First-principles data

We ran PBEsol on hexagonal La2NiP2Se (space group P-6m2) and found that its largest spin moment on one atom is 1.002 μB.